compound, space group, case, functional, surface formation energy [J/m2]
B4Ga3Pt9, "P-62c, No. 190", (11-22) surface plane, r²SCAN, 1.4
VMoB2, Amm2, (111) surface, r²SCAN+rVV10, 3.4